Simulation summary

1. 2H-molybdenum disulphide [P6<sub>3</sub>/mmc, no. 194], pair made of S-site Cl and H in an interstitial position (Cl<sub>S</sub>–H<sub>i</sub>), 2H polytype, at the measured lattice, charge 0: r²SCAN (remark: such values missed their lab check, which had only other elements) initial-state ΔE<sub>B</sub>(Mo 3d), defective minus perfect crystal, for a single atom 2.5 Å from the defect centre (lower signed value of 2 site types there) -0.70 eV, initial-state Mo 3d core-level binding energy shift relative to the pristine crystal, averaged over 2 atoms at 2.5 Å from the defect center (higher value of 2 inequivalent site types at that distance) 0.19 eV, mean initial-state S 2p binding energy shift of 3 atoms at 3.0 Å from the defect centre, relative to the pristine crystal -0.03 eV, mean initial-state S 2p binding energy shift of 2 atoms at 3.2 Å from the defect centre, relative to the pristine crystal 0.03 eV, mean initial-state S 2p binding energy shift of 2 atoms at 3.5 Å from the defect centre, relative to the pristine crystal 0.08 eV, mean initial-state S 2p binding energy shift of 2 atoms at 3.6 Å from the defect centre, relative to the pristine crystal 0.01 eV